DFT results

crystal	method	remark	newly formed Ir–O bond distance in product 1 [Å]	Mayer bond order of the first product's new iridium–oxygen bond	Hirshfeld atomic charge of iridium in product 1 [e]
oxygen atom transfer between IrCl(CO)3 and N2O to give IrOCl(CO)3 and N2 in the gas phase	ωB97X-D3(BJ)	a species has a lower, rearranged form	1.78	1.53	0.27